Calculations on neutral antisite palladium on the nickel sublattice in PdNiSi₄ (R3̄m) (24-atom cell, from the pure elements) with PBEsol yield a formation energy of 0.5 eV.
Calculations on a neutral B interstitial in ThRu2B2 (Fddd) (30-atom cell, from the pure elements) with SevenNet-0 (machine-learned potential) (remark: doubtful) yield a formation energy of 0.9 eV.
With PBE, we obtain for a neutral Be vacancy in KBe2BO3F2 (R32) (36-atom cell, from the pure elements) (remark: doubtful: it includes the strain energy of another functional's geometry) a formation energy of 9.8 eV.
With LDA, we obtain for neutral antisite aluminum on the gallium sublattice (site 1 of 2) in InGa₂AlSb₄ (P1) (32-atom cell, from the pure elements) (remark: doubtful: it includes the strain energy of another functional's geometry) a formation energy of -0.1 eV.
With PBE, we obtain for a neutral oxygen-site vacancy (next to 1 Sn and 1 Zr) in Ba₃ZrSnO₇ (I4mm) (24-atom cell, from the pure elements) a formation energy of 4.3 eV.
With MACE-MPA-0 (machine-learned potential), we obtain for a neutral Zr interstitial in Pb2ZrTiO6 (I4mm) (30-atom cell, from the pure elements) a formation energy of 0.8 eV.
With r2SCAN, we obtain for a neutral silver-site vacancy (site 6 of 10) in Ag₁₀Cu₂Sn₃Sb (Pm) (32-atom cell, from the pure elements) a formation energy of 0.3 eV.
With PET-MAD-S 1.6 (machine-learned potential), we obtain for a neutral N vacancy (next to 4 Ta and 2 W) in TaWN2 (Pmm2) (32-atom cell, from the pure elements) a formation energy of 1.8 eV.
Calculations on neutral antisite tellurium on the sulfur sublattice in SnPb₃SSe₂Te (Pmmm) (32-atom cell, from the pure elements) with PBEsol yield a formation energy of 0.7 eV.
Calculations on a neutral K vacancy in K2Sn2O3 (I213) (28-atom cell, from the pure elements) with SevenNet-0 (machine-learned potential) yield a formation energy of 1.8 eV.
Calculations on a neutral Ga interstitial in Ga (Cmce) (32-atom cell, from the pure elements) with MS2 (remark: doubtful: it includes the strain energy of another functional's geometry) yield a formation energy of 0.5 eV.
Calculations on a neutral silicon-site vacancy in CeCo₂Si₂ (I4/mmm) (25-atom cell, from the pure elements) with PBEsol yield a formation energy of 3.6 eV.